{"compound": "Ag2NiO2", "space_group": "R-3m", "system": "N substituting for O, 12.5% N", "method": "DFT (PBEsol)", "a-axis lattice constant [Å]": 2.853, "lattice parameter c [Å]": 24.82, "average bond length at the dopant site (3 nearest neighbors) [Å]": 1.891, "change in cell volume per atom [%]": -0.451}
{"compound": "tetragonal Ga2ZnIr3", "space_group": "P4/mmm", "system": "magnesium on the zinc site (Mg_Zn), site fraction 1/4", "method": "r2SCAN meta-GGA", "a-axis lattice constant [Å]": 3.022, "lattice parameter c [Å]": 9.050, "average bond length at the dopant site (8 nearest neighbors) [Å]": 2.665, "change in cell volume per atom [%]": 0.613}
{"compound": "orthorhombic In3Sc4Mg", "space_group": "Pmma", "method": "r2SCAN meta-GGA", "a-axis lattice constant [Å]": 10.27, "b [Å]": 6.531, "lattice parameter c [Å]": 5.327}
{"compound": "rhombohedral CoTlF6", "space_group": "R-3", "system": "germanium on the thallium site (Ge_Tl), site fraction 1/4", "method": "r2SCAN meta-GGA", "a-axis lattice constant [Å]": 5.069, "lattice parameter c [Å]": 14.14, "average bond length at the dopant site (6 nearest neighbors) [Å]": 1.817, "change in cell volume per atom [%]": -2.346}
{"compound": "tetragonal Mo4VTi7Zr4", "space_group": "I4mm", "system": "two dopants in close proximity", "method": "r2SCAN meta-GGA", "a-axis lattice constant [Å]": 9.110, "lattice parameter c [Å]": 13.74, "minimum distance between the two vanadium atoms [Å]": 2.799}
{"compound": "orthorhombic Zr2ScAs", "space_group": "Cmcm", "system": "silicon on the arsenic site (Si_As), site fraction 1/6", "method": "r2SCAN meta-GGA", "a-axis lattice constant [Å]": 3.616, "b [Å]": 10.66, "lattice parameter c [Å]": 8.726, "average bond length at the dopant site (9 nearest neighbors) [Å]": 2.831, "change in cell volume per atom [%]": -0.039}
{"compound": "triclinic CuAgNi6", "space_group": "P-1", "method": "r2SCAN meta-GGA", "a-axis lattice constant [Å]": 3.568, "b [Å]": 4.369, "lattice parameter c [Å]": 6.720, "ρ [g/cm³]": 9.497, "mean distance to the closest neighbouring atom [Å]": 2.458, "mean nearest-neighbour (NN) distance of silver for a coordination number of 12 [Å]": 2.574}
{"compound": "monoclinic AcCN2F", "space_group": "P2_1/m", "system": "germanium on the carbon site (Ge_C), site fraction 1/6", "method": "HSE06 hybrid DFT", "a-axis lattice constant [Å]": 5.626, "b [Å]": 4.129, "lattice parameter c [Å]": 6.714, "average bond length at the dopant site (2 nearest neighbors) [Å]": 1.667, "change in cell volume per atom [%]": 2.535}
{"compound": "high-temperature hexagonal barium aluminate", "system": "arsenic on the oxygen site (As_O) (5-fold site), site fraction 1/24", "method": "r2SCAN meta-GGA", "a-axis lattice constant [Å]": 5.275, "lattice parameter c [Å]": 9.223, "average bond length at the dopant site (2 nearest neighbors) [Å]": 2.370, "change in cell volume per atom [%]": 6.565}
{"compound": "BaZn3Al4", "space_group": "P4/mmm", "system": "Sn substituting for Al, 1 in 16", "method": "r2SCAN meta-GGA", "a-axis lattice constant [Å]": 4.406, "lattice parameter c [Å]": 8.451, "average bond length at the dopant site (9 nearest neighbors) [Å]": 2.951, "change in cell volume per atom [%]": 1.486}
{"compound": "tetragonal AlPd3", "space_group": "P4/mbm", "method": "DFT (PBEsol)", "a-axis lattice constant [Å]": 5.388, "lattice parameter c [Å]": 7.871}
{"compound": "1T-platinum ditelluride", "system": "sulfur on the tellurium site (S_Te), site fraction 1/18", "method": "r2SCAN meta-GGA", "a-axis lattice constant [Å]": 4.018, "lattice parameter c [Å]": 5.571, "average bond length at the dopant site (3 nearest neighbors) [Å]": 2.497, "change in cell volume per atom [%]": -0.808}
{"compound": "triclinic BiSbSe2Te", "space_group": "P-1", "system": "iodine on the selenium site (I_Se) (next to 2 Bi and 1 Sb), site fraction 1/12", "method": "r2SCAN+D3(BJ)", "a-axis lattice constant [Å]": 4.253, "b [Å]": 7.288, "lattice parameter c [Å]": 10.29, "average bond length at the dopant site (3 nearest neighbors) [Å]": 3.193, "change in cell volume per atom [%]": 2.904}
{"compound": "orthorhombic BiNi2ZrSc4", "space_group": "Fmmm", "method": "r2SCAN meta-GGA", "a-axis lattice constant [Å]": 9.843, "b [Å]": 9.846, "lattice parameter c [Å]": 13.53}
{"compound": "VTe2H", "space_group": "R3m", "system": "Ti substituting for V, 1 in 13", "method": "r2SCAN+D3(BJ)", "a-axis lattice constant [Å]": 3.440, "lattice parameter c [Å]": 21.66, "average bond length at the dopant site (3 nearest neighbors) [Å]": 2.099, "change in cell volume per atom [%]": -0.192}
{"compound": "triclinic Ga5In2P6As", "space_group": "P1", "system": "aluminum on the indium site (Al_In) (next to 2 As and 2 P), site fraction 1/4", "method": "r2SCAN meta-GGA", "a-axis lattice constant [Å]": 3.939, "b [Å]": 8.833, "lattice parameter c [Å]": 9.669, "average bond length at the dopant site (4 nearest neighbors) [Å]": 2.404, "change in cell volume per atom [%]": -1.591}
{"compound": "4Hb-tantalum diselenide", "system": "ruthenium on the tantalum site (Ru_Ta) (site 2 of 2), site fraction 1/12", "method": "r2SCAN+D3(BJ)", "a-axis lattice constant [Å]": 3.451, "lattice parameter c [Å]": 25.31, "average bond length at the dopant site (6 nearest neighbors) [Å]": 2.534, "change in cell volume per atom [%]": -0.348}
{"compound": "Hg2Zn2SeTe3", "space_group": "P3m1", "method": "r2SCAN meta-GGA", "a-axis lattice constant [Å]": 4.402, "lattice parameter c [Å]": 14.55}
{"compound": "rhombohedral TaBiBa2O6", "space_group": "R-3", "system": "palladium on the tantalum site (Pd_Ta), site fraction 1/4", "method": "r2SCAN meta-GGA", "a-axis lattice constant [Å]": 6.034, "lattice parameter c [Å]": 14.70, "average bond length at the dopant site (6 nearest neighbors) [Å]": 2.071, "change in cell volume per atom [%]": -2.106}
{"compound": "1T-TiS2", "space_group": "P-3m1", "method": "r2SCAN+rVV10", "a-axis lattice constant [Å]": 3.410, "lattice parameter c [Å]": 5.742, "lab value": "a = 3.4, c = 5.69 Å (CdI2 type)"}
{"compound": "hexagonal SrBa2Cl6", "space_group": "P-62m", "system": "sulfur on the chlorine site (S_Cl) (12-fold site), S doping level: 5.56%", "method": "HSE06 hybrid DFT", "a-axis lattice constant [Å]": 8.073, "lattice parameter c [Å]": 4.511, "average bond length at the dopant site (12 nearest neighbors) [Å]": 3.411, "change in cell volume per atom [%]": 0.481}
{"compound": "Sc3PdCu8", "space_group": "P3m1", "method": "r2SCAN meta-GGA", "a-axis lattice constant [Å]": 4.917, "lattice parameter c [Å]": 8.083}
{"compound": "orthorhombic Rh2Ru4NbTa", "space_group": "Pmm2", "system": "iridium on the ruthenium site (Ir_Ru) (site 4 of 4), site fraction 1/16", "method": "r2SCAN meta-GGA", "a-axis lattice constant [Å]": 3.877, "b [Å]": 3.880, "lattice parameter c [Å]": 7.705, "average bond length at the dopant site (12 nearest neighbors) [Å]": 2.743, "change in cell volume per atom [%]": 0.090}
{"compound": "orthorhombic AuLaBaTe3", "space_group": "Cmcm", "method": "r2SCAN meta-GGA", "a-axis lattice constant [Å]": 4.588, "b [Å]": 15.20, "lattice parameter c [Å]": 11.87}